Computed values

When AgAl8 (P-3m1) is calculated with r²SCAN, the magnetic moment is 0.00 μB/atom.
When ZrO2 (Pca21) is calculated with PBE0, the magnetic moment is 0.00 μB/atom.
We ran r2SCAN+rVV10 on Sc5GeSe5 (C2/m) and found that its magnetic moment is 0.00 μB/atom.
We ran HSEsol on Be4CdTe5 (I-4m2) and found that its magnetic moment is 0.00 μB/atom.
We ran r²SCAN on Pt4YCa3 (Pm) and found that its magnetic moment is 0.00 μB/atom.
When ZrSc2N3 (P-3m1) is calculated with r²SCAN, the magnetic moment is 0.00 μB/atom.
When AuSiP (R3m) is calculated with HSE06+D3, the magnetic moment is 0.00 μB/atom.
When GaTi3C (Pm-3m) is calculated with r²SCAN, the magnetic moment is 0.00 μB/atom.
We ran r2SCAN+rVV10 on PbSe (lead selenide) (Cmcm) and found that its magnetic moment is 0.00 μB/atom.
We ran r²SCAN on Cr3V3Si2 (R32) and found that its magnetic moment is 0.00 μB/atom.
When ordered ZnSn0.5Ge0.5N2 (Pmn2_1) is calculated with r²SCAN, the magnetic moment is 0.00 μB/atom.
When Rb2SnO3 (Cmcm) is calculated with HSEsol, the magnetic moment is 0.00 μB/atom.
When ordered CuGa0.5Al0.5TeS (C2) is calculated with HSE06, the magnetic moment is 0.00 μB/atom.
When VTiLiO4 (Imma) is calculated with r2SCAN+U, the magnetic moment is 0.00 μB/atom.
We ran PBEsol on ZnAgSr3 (P2_1/m) and found that its magnetic moment is 0.00 μB/atom.
When ordered ZnSn0.5Si0.5N2 (Pc) is calculated with r²SCAN, the magnetic moment is 0.00 μB/atom.